Calculated properties

Calculations on N-site O (O_N) (site 3 of 4) in triclinic ordered Hf₀.₈₇₅Zr₀.₁₂₅N (P1̄) (1 out of 16) with r²SCAN yield a mean density of states in a window of roughly ±0.4 eV centred on E_F of 0.298 states/eV per atom.
With GGA-PBEsol, we obtain for a neutral Zr vacancy in HfZr4C4 (I4/m) (36-atom cell) a mean density of states in a window of roughly ±0.4 eV centred on E_F of 0.328 states/eV per atom.
With HSE, we obtain for Pt substituting for Ni in Ir2NiCu2Al3 (Cmm2) (1 in 4) a mean density of states in a window of roughly ±0.4 eV centred on E_F of 0.315 states/eV per atom.
With optB86b-vdW, we obtain for monoclinic hafnium tritelluride (HfTe₃) (P2₁/m) a mean density of states in a window of roughly ±0.4 eV centred on E_F of 0.327 states/eV per atom.
Calculations on Ti4RuNi3 (P4/mmm) with GGA-PBEsol yield a mean density of states in a window of roughly ±0.4 eV centred on E_F of 1.192 states/eV per atom.
Calculations on a neutral missing Ta atom (V_Ta) (6-fold site) in tetragonal Ta₃Ge₂ (P4/mbm) (periodic cell with 30 atoms) with r²SCAN yield a mean density of states in a window of roughly ±0.4 eV centred on E_F of 0.387 states/eV per atom.
With HSE, we obtain for a neutral missing Mo atom (Va_Mo) (site 2 of 3) in trigonal Mo₅V₃N₈ (P3̄m1) (periodic cell with 32 atoms) a mean density of states in a window of roughly ±0.4 eV centred on E_F of 0.364 states/eV per atom.
Calculations on a neutral missing N atom (V_N) in orthorhombic Zr₆N₂O (Pnnm) (periodic cell with 36 atoms) with r²SCAN yield a mean density of states in a window of roughly ±0.4 eV centred on E_F of 0.636 states/eV per atom.
With r²SCAN, we obtain for trigonal Ga₄Zn₇Ag (P3̄m1) a mean density of states in a window of roughly ±0.4 eV centred on E_F of 0.291 states/eV per atom.
Calculations on a neutral missing Ni atom (V_Ni) (next to 9 Ni and 1 P) in monoclinic Ni₈LaP₂ (C2/m) (periodic cell with 33 atoms) with r²SCAN+rVV10 yield a mean density of states in a window of roughly ±0.4 eV centred on E_F of 0.712 states/eV per atom.
Calculations on Al substituting for Zn in LaPdCuZn (R3m) (1 in 8) with r²SCAN+SOC yield a mean density of states in a window of roughly ±0.4 eV centred on E_F of 0.585 states/eV per atom.
Calculations on monoclinic Ni₃Co₅Si₄ (Pm) with LDA yield a mean density of states in a window of roughly ±0.4 eV centred on E_F of 0.836 states/eV per atom.
With GGA-PBEsol, we obtain for HfZrMoRh (F-43m) a mean density of states in a window of roughly ±0.4 eV centred on E_F of 0.814 states/eV per atom.
With r²SCAN, we obtain for tetragonal Bi₂Hf (P4/nmm) (remark: doubtful) a mean density of states in a window of roughly ±0.4 eV centred on E_F of 0.334 states/eV per atom.
Calculations on monoclinic Bi₆AuPtNi₂ (Pm) with GGA-PBEsol yield a mean density of states in a window of roughly ±0.4 eV centred on E_F of 0.465 states/eV per atom, a highest phonon frequency at q = 0 for the cell used in the calculation of 208.4 cm⁻¹ and a mixing enthalpy with respect to P21/m NiAuBi₃ and P21/m NiPtBi₃ of -2.708 meV/atom.
Calculations on orthorhombic ordered TiW₀.₅Mo₀.₅S₄ (Imm2) with optPBE-vdW (remark: doubtful: the average over energy may be far from the value at the Fermi level itself, and can even change the other way) yield a mean density of states in a window of roughly ±0.4 eV centred on E_F of 0.294 states/eV per atom.
Calculations on Mo-site Ta (Ta_Mo) in tetragonal PtMo₂Nb (P4₂/mmc) (1 out of 16) with HSE yield a mean density of states in a window of roughly ±0.4 eV centred on E_F of 0.830 states/eV per atom.
Calculations on a neutral Te antisite on the Bi site (Te_Bi) (site 2 of 2) in tetragonal Bi₅Ba₈Te (I4̄) (periodic cell with 28 atoms) with GGA-PBEsol (remark: doubtful: the average over energy may be far from the value at the Fermi level itself, and can even change the other way) yield a mean density of states in a window of roughly ±0.4 eV centred on E_F of 0.547 states/eV per atom.
Calculations on triclinic ordered V₆Mo₀.₅W₀.₅ (P1̄) with r²SCAN-L yield a mean density of states in a window of roughly ±0.4 eV centred on E_F of 1.452 states/eV per atom.
Calculations on a neutral Zn-on-Hf antisite (site 1 of 2) in Hf4AuZnC2 (P-6m2) (32-atom cell) with OFR2 yield a mean density of states in a window of roughly ±0.4 eV centred on E_F of 0.579 states/eV per atom.
With LDA, we obtain for a neutral missing Pd atom (V_Pd) (site 5 of 7) in orthorhombic BiCuPd₁₄ (Amm2) (periodic cell with 32 atoms) a mean density of states in a window of roughly ±0.4 eV centred on E_F of 1.357 states/eV per atom.
With r²SCAN+rVV10, we obtain for tetragonal Al₃CoRu₂ (P4/nmm) a mean density of states in a window of roughly ±0.4 eV centred on E_F of 0.609 states/eV per atom.
Calculations on a neutral Pt-on-P antisite (4-fold site) in Ca2ScPt7P3 (I-4m2) (26-atom cell) with r²SCAN yield a mean density of states in a window of roughly ±0.4 eV centred on E_F of 0.375 states/eV per atom.
Calculations on a neutral missing W atom (Va_W) in orthorhombic WVNb (Imma) (periodic cell with 36 atoms) with HSE yield a mean density of states in a window of roughly ±0.4 eV centred on E_F of 0.448 states/eV per atom.